DFT results

Compound; Space group; System; Functional; Remark; Result
Ga2Al3P3As2; R3m; +1% biaxial strain in the (0001) plane, other dimensions held; r2SCAN; -; "E_strained − E_unstrained 2.733 meV per atom; average in-plane stress (tensile positive) 2.004 GPa"
Ca2In3GaTe8; Pm; +1.2% biaxial strain in the (010) plane; PET-OMat-S (machine-learned potential); -; "E_strained − E_unstrained 1.662 meV per atom; average in-plane stress (tensile positive) 0.622 GPa"
1T-tin diselenide; -; +1.5% (0001) biaxial strain; rev-vdW-DF2; -; "E_strained − E_unstrained 3.622 meV per atom; average in-plane stress (tensile positive) 1.441 GPa"
aluminum; -; [111] axis strained uniaxially by -2.4%; PBEsol+D3; doubtful: the k-mesh, or the interpolation on it, may be too coarse; "E_strained − E_unstrained 4.165 meV per atom; axial stress under uniaxial loading (tensile positive) -3.843 GPa"
Hg2GeSiAs4; I-4; under uniaxial strain of +2% in the [001] direction, other dimensions fixed; B1WC; -; "E_strained − E_unstrained 2.581 meV per atom; axial stress under uniaxial loading (tensile positive) 1.840 GPa"
In2AlNAs2; I-4m2; -0.5% (001) biaxial strain; MS1; -; "E_strained − E_unstrained 0.451 meV per atom; average in-plane stress (tensile positive) -0.552 GPa"
silver nitrate; R-3c; shear strain of +4.5% between the [0001] and [11-20] directions; PET-OMat-S+D3(BJ) (machine-learned potential); -; "E_strained − E_unstrained 0.900 meV per atom; shear stress σ_s 0.463 GPa"
hexagonal-diamond Ge; P63/mmc; +3% uniaxial strain along [1-100]; Tersoff (force field); -; "E_strained − E_unstrained 8.849 meV per atom; axial stress under uniaxial loading (tensile positive) 4.148 GPa"
niobium diphosphide; C2/m; under uniaxial strain of +3.6% in the [010] direction, other dimensions fixed; r2SCAN; -; "E_strained − E_unstrained 16.49 meV per atom; axial stress under uniaxial loading (tensile positive) 8.625 GPa"
HfZrTi2S8; P3m1; [11-20] axis strained uniaxially by -3%; r2SCAN+D3(BJ); -; "E_strained − E_unstrained 8.869 meV per atom; axial stress under uniaxial loading (tensile positive) -4.652 GPa"
GaBNAs; P-6m2; +1% biaxial (0001) strain at constant perpendicular cell length; r2SCAN+D3(BJ); -; "E_strained − E_unstrained 5.197 meV per atom; average in-plane stress (tensile positive) 5.161 GPa"
zinc oxide; -; under uniaxial strain of +1% in the [1-100] direction, other dimensions fixed; r2SCAN; -; "E_strained − E_unstrained 0.770 meV per atom; axial stress under uniaxial loading (tensile positive) 2.085 GPa"
Sr2GeO4; Ama2; -2% biaxial strain in the (010) plane; SevenNet-l3i5 (machine-learned potential); -; "E_strained − E_unstrained 3.692 meV per atom; average in-plane stress (tensile positive) -1.847 GPa"
CaLa2Ga3; P4/mmm; +2.4% uniaxial strain along [001]; PBEsol; doubtful; E_strained − E_unstrained 1.374 meV per atom
BaIn2TeSe3; C2; -3% biaxial (100) strain at constant perpendicular cell length; rev-vdW-DF2; -; "E_strained − E_unstrained 11.92 meV per atom; average in-plane stress (tensile positive) -2.062 GPa"
AlTe; Fm-3m; +1.5% uniaxial strain along [001]; PET-OMAD-S (machine-learned potential); -; "E_strained − E_unstrained 1.563 meV per atom; axial stress under uniaxial loading (tensile positive) 1.297 GPa"
AuCd-type MoPt; -; -2.4% (010) biaxial strain; MEAM (force field); -; "E_strained − E_unstrained 32.39 meV per atom; average in-plane stress (tensile positive) -15.85 GPa"
Hf2SnS4Se2; P-3m1; shear strain of +5.4% between the [0001] and [1-100] directions; MACE-MPA-0+D3(BJ) (machine-learned potential); -; "E_strained − E_unstrained 1.337 meV per atom; shear stress σ_s 0.311 GPa"
pyrite-type GeN2; -; +1% (001) biaxial strain; PBEsol; -; "E_strained − E_unstrained 3.017 meV per atom; average in-plane stress (tensile positive) 5.502 GPa"
Sb4Se3; R-3m; +1% uniaxial strain along [1-100]; LDA; -; "E_strained − E_unstrained 0.513 meV per atom; axial stress under uniaxial loading (tensile positive) 0.636 GPa"
Na3HF2; Immm; [001] axis strained uniaxially by +0.8%; PBEsol; -; "E_strained − E_unstrained 0.160 meV per atom; axial stress under uniaxial loading (tensile positive) 0.500 GPa"
InGa2P3; I-4m2; +1.5% biaxial strain in the (001) plane; PBEsol; -; "E_strained − E_unstrained 3.229 meV per atom; average in-plane stress (tensile positive) 1.697 GPa"
MgCu2SiS4; I-42m; +0.75% (001) biaxial strain; PET-OMat-S (machine-learned potential); -; "E_strained − E_unstrained 0.628 meV per atom; average in-plane stress (tensile positive) 0.713 GPa"
CdGaAsS; R3m; -2% (0001) biaxial strain; PBEsol; -; "E_strained − E_unstrained 8.912 meV per atom; average in-plane stress (tensile positive) -2.692 GPa"